| formula | case | theory | remark | reaction enthalpy at 298 K [eV] |
|---|---|---|---|---|
| the reaction Mo(CH2CHCH2)Cp(CO)2(g) + 3 CH3CH(CH3)OH(g) → Mo(s) + 3 CH3C(CH3)O(g) + 8/3 CH3CHCH2(g) + 2 CO(g) | - | ωB97M-V with measured sublimation enthalpies | this method missed its lab check | 0.98 |
| the reaction Rh(EtCp)(cod)(g) + 9/4 CH3CH2OH(g) → Rh(s) + 9/4 CH2CO(g) + 15/2 C2H4(g) | cod: 1,5-cyclooctadiene | ωB97M-V with measured sublimation enthalpies | this method missed its lab check | 6.50 |
| conversion of gaseous IrH(PF₃)₄ + 1/4 CH₃CH₂OH into solid iridium and the gaseous by-products 4 PF₃ + 1/2 CH₄ + 1/4 H₂O | - | CCSD(T) with measured sublimation enthalpies | - | 2.17 |
| the reaction TiBr4(g) + 2 SiH4(g) → TiSi2(s) + 2 H2(g) + 4 HBr(g) | - | ωB97M-V with measured sublimation enthalpies and rev-vdW-DF2's formation energy of the solid | this method missed its lab check | 1.61 |
| reaction Ir(EtCp)(cod)(g) + SiCl4(g) + 9/2 H2(g) → IrSi(s) + cyclo[C(CHCH3)CHCHCHCH](g) + 2 C2H4(g) + C2H2(g) + 2 CH4(g) + 4 HCl(g) | cod: 1,5-cyclooctadiene | ωB97M(2) with measured sublimation enthalpies and rev-vdW-DF2's formation energy of the solid | the same calculation in ωB97M-V missed its lab check | 4.74 |
| net ALD reaction Ni(PF₃)₄(g) + 2 SiH₂I₂(g) → NiSi₂(s) + 4 HI(g) + 4 PF₃(g) | - | ωB97M-V with measured sublimation enthalpies and rev-vdW-DF2's formation energy of the solid | this method missed its lab check | 2.20 |
| reaction 1/2 [RuCl4]2(g) + 2 [AlH(CH3)2]2(g) → Ru(s) + 4 Al(CH3)2Cl(g) + 2 H2(g) | - | ωB97M-V with measured sublimation enthalpies | this method missed its lab check | -6.27 |
| reaction of gaseous TaI₅ with 13/8 Si₂H₆(g) to give solid TaSi₂, 5/4 SiI₄(g) and 39/8 H₂(g) | - | ωB97M(2) with measured sublimation enthalpies and rev-vdW-DF2's formation energy of the solid | the same calculation in ωB97M-V missed its lab check | -2.03 |
| reaction 2 Ru(Me-amd)2(CO)2(g) + 9 SiH2Cl2(g) → Ru2Si3(s) + 6 SiHCl3(g) + 4 CH3NCCH2(g) + 4 HCN(g) + 4 CO(g) + 12 H2(g) | Me-amd: N,N'-dimethylacetamidinate | ωB97M(2) with measured sublimation enthalpies and rev-vdW-DF2's formation energy of the solid | the same calculation in ωB97M-V missed its lab check | 11.26 |
| reaction MoO2Br2(g) + 5 SiH3N(CH3)2(g) → MoSi2(s) + 5 CH3NCH2(g) + SiBr2(g) + 2 SiO(g) + 10 H2(g) | - | ωB97M(2) with measured sublimation enthalpies and rev-vdW-DF2's formation energy of the solid | the same calculation in ωB97M-V missed its lab check | 7.69 |
| reaction Ru(C6H6)(chd)(g) + 6 Al(C2H5)3(g) → RuAl6(s) + 2 C6H6(g) + 17/2 C2H4(g) + 19/2 C2H6(g) + 1/2 H2(g) | chd: 1,3-cyclohexadiene | CCSD(T) with measured sublimation enthalpies and rev-vdW-DF2's formation energy of the solid | - | -2.97 |
| reaction Co(EtCp)2(g) + 2 Al(CH3)2Cl(g) + 11/2 H2(g) → CoAl(s) + Al(CH3)Cl2(g) + 7 C2H4(g) + 2 CH3(g) + CH4(g) | - | ωB97M-V with measured sublimation enthalpies and rev-vdW-DF2's formation energy of the solid | this method missed its lab check | 3.42 |
| reaction [NiCl2]2(g) + 4 SiHCl3(g) → Ni2Si(s) + 3 SiCl4(g) + 4 HCl(g) | - | ωB97M(2) with measured sublimation enthalpies and rev-vdW-DF2's formation energy of the solid | the same calculation in ωB97M-V missed its lab check | -2.41 |
| reaction Pt(CH3)2(cod)(g) + 1/2 Si2H6(g) → PtSi(s) + 5 C2H2(g) + 11/2 H2(g) | cod: 1,5-cyclooctadiene | ωB97M(2) with measured sublimation enthalpies and rev-vdW-DF2's formation energy of the solid | the same calculation in ωB97M-V missed its lab check | 9.45 |
| reaction RuCp2(g) + Al(CH3)3(g) + 1.265 H2(g) → RuAl(s) + 37/17 CpH(g) + 36/17 CH4(g) | - | ωB97M-V with measured sublimation enthalpies and rev-vdW-DF2's formation energy of the solid | this method missed its lab check | -1.81 |
| reaction Ti(CH3)2Cp2(g) + 3 Al(CH3)3(g) + 13/2 H2(g) → Al3Ti(s) + 2 CpH(g) + 11 CH4(g) | - | CCSD(T) with measured sublimation enthalpies and rev-vdW-DF2's formation energy of the solid | - | -6.05 |
| TaCl₅(g) + 5 AlI₃(g) → Ta(s) + 5 AlClI₂(g) + (5/2) I2(g) | - | ωB97M(2) with measured sublimation enthalpies | the same calculation in ωB97M-V missed its lab check | 3.77 |
| the reaction Nb(CH3)3Cl2(g) + 3 SiH3N(CH3)2(g) → NbSi2(s) + 3 CH3NCH2(g) + SiCl2(g) + 9/2 H2(g) + 3 CH4(g) | - | CCSD(T) with measured sublimation enthalpies and rev-vdW-DF2's formation energy of the solid | - | 0.17 |
| reaction Pt(MeCp)(CH3)3(g) + H2(g) → Pt(s) + cyclo[C(CH2)CHCHCHCH](g) + 3 CH4(g) | - | ωB97M-V with measured sublimation enthalpies | this method missed its lab check | -2.40 |
| net ALD reaction IrF₆(g) + 4 Al(CH₃)₃(g) → IrAl(s) + 9 CH₃(g) + 3 Al(CH₃)F₂(g) | - | ωB97M(2) with measured sublimation enthalpies and rev-vdW-DF2's formation energy of the solid | the same calculation in ωB97M-V missed its lab check | -1.37 |
| reaction 1/2 [CoCl2]2(g) + 6 SiH3Cl(g) → CoSi2(s) + 4 SiCl2(g) + 9 H2(g) | - | ωB97M-V with measured sublimation enthalpies and rev-vdW-DF2's formation energy of the solid | this method missed its lab check | 2.02 |
| deposition of one formula unit of solid Pt₂Si from the gaseous precursors 2 PtF₆ + 4 SiH₃Cl with 3 SiF₄ + 4 H₂ + 4 HCl as gaseous by-products | - | ωB97M(2) with measured sublimation enthalpies and rev-vdW-DF2's formation energy of the solid | the same calculation in ωB97M-V missed its lab check | -36.79 |
| reaction TiCl4(g) + 1/2 Si2Cl6(g) + 7/2 H2(g) → TiSi(s) + 7 HCl(g) | - | CCSD(T) with measured sublimation enthalpies and rev-vdW-DF2's formation energy of the solid | - | 4.67 |
| reaction 3 Ir(acac)3(g) + 5 SiH3CH3(g) → Ir3Si5(s) + 9 CH3CHCH2(g) + 9 CH2CO(g) + 1/4 C2H4(g) + 9/2 CO2(g) + 10 H2(g) | acac: acetylacetonate | ωB97M-V with measured sublimation enthalpies and rev-vdW-DF2's formation energy of the solid | this method missed its lab check | 9.66 |